First-principles data

Crystal & Space group & System & Theory & Result \\
\hline
Sc2Nb3Ge4 & Pnma & Ge 3d core level, reference: germanium, in space group 227 & r2SCAN & core-level binding energy referenced to the Fermi level 28.36 eV; XPS binding energy shift -1.00 eV; initial-state BE shift -0.76 eV; screening contribution to ΔE$_B$ -0.23 eV \\
A15 AuTa$_3$ & - & Ta 4f level, reference: tantalum, in space group 229 & r2SCAN & core-level binding energy referenced to the Fermi level 22.38 eV; XPS binding energy shift 0.78 eV; initial-state BE shift 0.85 eV; screening contribution to ΔE$_B$ -0.07 eV \\
Ir$_2$Bi$_2$O$_7$ pyrochlore & - & Bi 4f level, reference: bismuth, in space group 166 & r2SCAN & core-level binding energy referenced to the Fermi level 157.99 eV; XPS binding energy shift 0.99 eV; initial-state BE shift 0.53 eV; screening contribution to ΔE$_B$ 0.46 eV \\
TaTi$_3$N$_4$ & Pm$\bar{3}$m & Ti 2p level, reference: titanium, in space group 194 & r2SCAN & core-level binding energy referenced to the Fermi level 454.71 eV; XPS binding energy shift 0.91 eV; initial-state BE shift 1.11 eV; screening contribution to ΔE$_B$ -0.20 eV \\
C14 Os$_2$Zr & - & Zr 3d level, reference: zirconium, in space group 194 & r2SCAN & core-level binding energy referenced to the Fermi level 179.21 eV; XPS binding energy shift 0.41 eV; initial-state BE shift 0.25 eV; screening contribution to ΔE$_B$ 0.16 eV \\
Rh$_3$Nb & Pm$\bar{3}$m & Rh 3d level, reference: rhodium, in space group 225 & r2SCAN & core-level binding energy referenced to the Fermi level 307.17 eV; XPS binding energy shift -0.03 eV; initial-state BE shift -0.19 eV; screening contribution to ΔE$_B$ 0.16 eV \\
Ti$_4$O$_3$N & Pm$\bar{3}$m & Ti 2p level, reference: titanium, in space group 194 & r2SCAN & core-level binding energy referenced to the Fermi level 454.20 eV; XPS binding energy shift 0.40 eV; initial-state BE shift 0.85 eV; screening contribution to ΔE$_B$ -0.45 eV \\
θ-Al$_2$Cu & - & Cu 2p level, reference: copper, in space group 225 & r2SCAN & core-level binding energy referenced to the Fermi level 934.07 eV; XPS binding energy shift 1.37 eV; initial-state BE shift 1.51 eV; screening contribution to ΔE$_B$ -0.14 eV \\
MnB$_4$ & Pnnm & Mn 2p level, reference: ferromagnetic MnP, in space group 62 & r2SCAN & core-level binding energy referenced to the Fermi level 639.23 eV; XPS binding energy shift 0.53 eV; initial-state BE shift 0.26 eV; screening contribution to ΔE$_B$ 0.27 eV \\
Cu3Au-type Pt$_3$Ti & - & Pt 4f level, reference: platinum, in space group 225 & r2SCAN & core-level binding energy referenced to the Fermi level 72.05 eV; XPS binding energy shift 0.98 eV; initial-state BE shift 0.57 eV; screening contribution to ΔE$_B$ 0.41 eV \\
Ti2Rh & I4/mmm & Rh 3d5/2 core level & HSE06 & core-level binding energy referenced to the Fermi level 305.85 eV \\
CoMo$_2$B$_2$ & Immm & Mo 3d level, reference: molybdenum, in space group 229 & r2SCAN & core-level binding energy referenced to the Fermi level 227.97 eV; XPS binding energy shift 0.07 eV; initial-state BE shift 0.14 eV; screening contribution to ΔE$_B$ -0.07 eV \\